formula & symmetry & functional & result \\
\hline
monoclinic CsSbSiS$_{4}$ & No. 11 & r²SCAN+rVV10 & mean net atomic charge of Cs from Bader analysis 0.84 e; mean net atomic charge of Sb from Bader analysis 1.33 e; mean net atomic charge of Si from Bader analysis 2.69 e; mean net atomic charge of S from Bader analysis -1.22 e \\
Cs2ZrO3 & Cmcm & r²SCAN & mean net atomic charge of Cs from Bader analysis 0.83 e; mean net atomic charge of Zr from Bader analysis 2.49 e; mean net atomic charge of O from Bader analysis -1.38 e \\